Computed values

Calculations on V4CoIr5 [P4/mmm] with r2SCAN yield a states at the Fermi level of 0.97 per eV per atom.
Calculations on PbSr₂Te₃ [Immm, No. 71] with r2SCAN yield a r2SCAN gap without the coupling of 2.00 eV.
With HSE06, we obtain for AmFeBaNaO₆ [F4̄3m, No. 216] a theoretical band gap of 1.61 eV.
With r2SCAN, we obtain for SrCaAl2Si2N6 [P1] an elastic constant (C45) of 2.3 GPa, an elastic constant (C46) of -0.6 GPa and an elastic constant (C56) of 16.8 GPa.